Calculated properties

DFT (r2SCAN) gives an isolated 0.43 nm thick (10-10) slab of Cu2Al3 [P-3m1] (atomic layers: 4, termination: Al on both faces) (remark: not checked against measurements) an energy per atom relative to the bulk crystal at 0 K (excess atoms referenced to Al metal) of 0.578 eV per atom and an excess energy per unit nominal surface area at 0 K with metallic aluminum as the reference for surplus atoms of 1.36 J m⁻².
DFT (r2SCAN) predicts that a free-standing 0.76 nm diameter [110] nanowire of PtAl2 [Fm-3m] (11 atoms per repeat, as Al7Pt4) (remark: not checked against measurements; magnetic here, unlike the bulk, perhaps spuriously) has an energy per atom relative to the bulk crystal at 0 K (excess atoms referenced to Pt metal) of 0.793 eV per atom and an excess energy per unit nominal surface area at 0 K with metallic platinum as the reference for surplus atoms of 1.41 J m⁻².
RPBE on rescaled r²SCAN geometries gives an isolated [110] nanowire with a diameter of 1.09 nm, made of Ru2Al3 [I4/mmm] (30 atoms/cell, cell formula Al18Ru12) (remark: not checked against measurements) an energy ΔE above the bulk crystalline phase (T = 0 K) of 0.687 eV per atom and an excess energy normalized by the nominal surface area at 0 K of 2.16 J m⁻².
RPBE on rescaled r²SCAN geometries predicts that an isolated [2-1-10] nanowire with a diameter of 0.76 nm, made of Pd2Al3 [P-3m1] (12 atoms/cell, cell formula Al7Pd5) (remark: not checked against measurements; partly reconstructed from the ideal cut) has an energy per atom relative to the bulk crystal at 0 K (excess atoms referenced to Pd metal) of 0.763 eV per atom and an excess energy per unit nominal surface area at 0 K with metallic palladium as the reference for surplus atoms of 1.42 J m⁻².
PBEsol on rescaled r²SCAN geometries gives an isolated [2-1-10] nanowire with a diameter of 0.87 nm, made of Pd2Si (palladium silicide) [P-62m] (27 atoms/cell, cell formula Pd18Si9) (remark: not checked against measurements; partly reconstructed from the ideal cut) an energy ΔE above the bulk crystalline phase (T = 0 K) of 0.757 eV per atom and an excess energy normalized by the nominal surface area at 0 K of 1.88 J m⁻².
DFT (r2SCAN) predicts that an isolated 0.88 nm thick (110) slab of Os2Al3 [I4/mmm] (4-layer slab) (remark: not checked against measurements) has an energy ΔE above the bulk crystalline phase (T = 0 K) of 0.454 eV per atom and an excess energy normalized by the nominal surface area at 0 K of 2.34 J m⁻².
RPBE on rescaled r²SCAN geometries predicts that an isolated 0.69 nm thick (111) slab of AuAl2 (purple plague) [Fm-3m] (slab of 6 atomic layers cleaved to leave Al 0.87 Å above the underlying Au plane on each face) (remark: not checked against measurements) has an energy ΔE above the bulk crystalline phase (T = 0 K) of 0.305 eV per atom and an excess energy normalized by the nominal surface area at 0 K of 0.91 J m⁻².
PBEsol on rescaled r²SCAN geometries predicts that an isolated [001] nanowire with a diameter of 0.63 nm, made of Pt2Si (diplatinum silicide) [I4/mmm] (12 atoms/cell, cell formula Pt8Si4) (remark: not checked against measurements) has an energy ΔE above the bulk crystalline phase (T = 0 K) of 1.251 eV per atom and an excess energy normalized by the nominal surface area at 0 K of 2.06 J m⁻².
PBEsol on rescaled r²SCAN geometries gives an isolated [100] nanowire with a diameter of 0.57 nm, made of OsSi (osmium monosilicide) [Pm-3m] (6 atoms/cell, cell formula Os3Si3) (remark: not checked against measurements) an energy ΔE above the bulk crystalline phase (T = 0 K) of 1.624 eV per atom and an excess energy normalized by the nominal surface area at 0 K of 2.95 J m⁻².
PBEsol on rescaled r²SCAN geometries predicts that an isolated 0.22 nm thick (100) slab of TaC (tantalum carbide) [Fm-3m] (thickness of 1 atomic plane) (remark: not checked against measurements) has an energy ΔE above the bulk crystalline phase (T = 0 K) of 1.701 eV per atom and an excess energy normalized by the nominal surface area at 0 K of 2.76 J m⁻².
RPBE on rescaled r²SCAN geometries predicts that an isolated [111] nanowire with a diameter of 1.92 nm, made of NiAl (nickel monoaluminide) [Pm-3m] (122 atoms/cell, cell formula Al61Ni61) (remark: not checked against measurements) has an energy ΔE above the bulk crystalline phase (T = 0 K) of 0.252 eV per atom and an excess energy normalized by the nominal surface area at 0 K of 1.59 J m⁻².
DFT (r2SCAN) predicts that an isolated [100] nanowire with a diameter of 2.1 nm, made of PtAl [P2_13] (116 atoms/cell, cell formula Al58Pt58) (remark: not checked against measurements) has an energy ΔE above the bulk crystalline phase (T = 0 K) of 0.312 eV per atom and an excess energy normalized by the nominal surface area at 0 K of 1.81 J m⁻².
DFT (r2SCAN) gives an isolated 0.69 nm thick (010) slab of PdSi (palladium monosilicide) [Pnma] (4-layer slab) (remark: not checked against measurements) an energy ΔE above the bulk crystalline phase (T = 0 K) of 0.386 eV per atom and an excess energy normalized by the nominal surface area at 0 K of 1.44 J m⁻².
RPBE on rescaled r²SCAN geometries predicts that an isolated 2.96 nm thick (110) slab of Rh (rhodium metal) [Fm-3m] (22-layer slab) (remark: not checked against measurements) has an energy ΔE above the bulk crystalline phase (T = 0 K) of 0.126 eV per atom and an excess energy normalized by the nominal surface area at 0 K of 2.11 J m⁻².
RPBE on rescaled r²SCAN geometries predicts that an isolated [001] nanowire with a diameter of 0.41 nm, made of HfSi2 (hafnium disilicide) [Cmcm] (3 atoms/cell, cell formula HfSi2) (remark: not checked against measurements) has an energy ΔE above the bulk crystalline phase (T = 0 K) of 2.005 eV per atom and an excess energy normalized by the nominal surface area at 0 K of 2.01 J m⁻².
RPBE on rescaled PBEsol geometries gives a free-standing 0.8 nm thick (111) film of Ni [Fm-3m] (4 atomic layers) (remark: not checked against measurements) an energy ΔE above the bulk crystalline phase (T = 0 K) of 0.286 eV per atom and an excess energy normalized by the nominal surface area at 0 K of 1.68 J m⁻².
RPBE on rescaled r²SCAN geometries gives an isolated 2.88 nm thick (001) slab of Al3Hf [I4/mmm] (D022-ordered, 13-monolayer slab, Al termination at both surfaces) (remark: not checked against measurements) an energy per atom relative to the bulk crystal at 0 K (excess atoms referenced to Al metal) of 0.088 eV per atom and an excess energy per unit nominal surface area at 0 K with metallic aluminum as the reference for surplus atoms of 1.17 J m⁻².
DFT (r2SCAN) gives an isolated [010] nanowire with a diameter of 0.81 nm, made of Ni2Si (dinickel silicide) [Pnma] (18 atoms/cell, cell formula Ni12Si6) (remark: not checked against measurements; partly reconstructed from the ideal cut) an energy ΔE above the bulk crystalline phase (T = 0 K) of 0.758 eV per atom and an excess energy normalized by the nominal surface area at 0 K of 2.31 J m⁻².
PBEsol on rescaled r²SCAN geometries gives an isolated 0.46 nm thick (100) slab of Nb3Al (triniobium aluminide) [Pm-3n] (slab of 3 atomic layers ending in aluminum/niobium planes on both sides) (remark: not checked against measurements) an energy per atom relative to the bulk crystal at 0 K (excess atoms referenced to Al metal) of 1.036 eV per atom and an excess energy per unit nominal surface area at 0 K with metallic aluminum as the reference for surplus atoms of 2.18 J m⁻².
PBEsol on rescaled r²SCAN geometries predicts that an isolated [100] nanowire with a diameter of 0.81 nm, made of IrSi (iridium monosilicide) [Pnma] (20 atoms/cell, cell formula Ir10Si10) (remark: not checked against measurements; partly reconstructed from the ideal cut) has an energy ΔE above the bulk crystalline phase (T = 0 K) of 0.979 eV per atom and an excess energy normalized by the nominal surface area at 0 K of 2.25 J m⁻².
RPBE on rescaled r²SCAN geometries gives an isolated [001] nanowire with a diameter of 0.59 nm, made of ZrSi2 (zirconium disilicide) [Cmcm] (6 atoms/cell, cell formula Zr2Si4) (remark: not checked against measurements) an energy ΔE above the bulk crystalline phase (T = 0 K) of 1.002 eV per atom and an excess energy normalized by the nominal surface area at 0 K of 1.40 J m⁻².
RPBE on rescaled r²SCAN geometries predicts that an isolated [100] nanowire with a diameter of 0.94 nm, made of RhSi (rhodium silicide) [Pnma] (28 atoms/cell, cell formula Rh14Si14) (remark: not checked against measurements; partly reconstructed from the ideal cut) has an energy ΔE above the bulk crystalline phase (T = 0 K) of 0.573 eV per atom and an excess energy normalized by the nominal surface area at 0 K of 1.54 J m⁻².
DFT (r2SCAN) predicts that an isolated 0.43 nm thick (10-11) slab of NbSi2 (niobium disilicide) [P6_222] (11 atomic planes, both surfaces truncated at the Si plane 0.67 Å above the next Si plane) (remark: not checked against measurements; the relaxation wasn't fully converged; magnetic here, unlike the bulk, perhaps spuriously) has an excess energy with respect to bulk at 0 K with diamond-cubic silicon as the reference for surplus atoms of 0.846 eV per atom and an excess energy per unit nominal surface area at 0 K with diamond-structure silicon as the reference for surplus atoms of 1.99 J m⁻².
PBEsol on rescaled r²SCAN geometries predicts that an isolated 1.06 nm thick (110) slab of OsAl [Pm-3m] (5-layer slab) (remark: not checked against measurements) has an energy ΔE above the bulk crystalline phase (T = 0 K) of 0.427 eV per atom and an excess energy normalized by the nominal surface area at 0 K of 2.70 J m⁻².